DFT results

MnZr3(P2O7)4 in P1
functional: HSEsol
volume: 13.8 Å³ per atom